- MnZn6Ga6 [C2/m]: r2SCAN Ga–neighbour distance averaged over the 11 closest atoms 2.793 Å, Zn–neighbour distance averaged over the 11 closest atoms 2.772 Å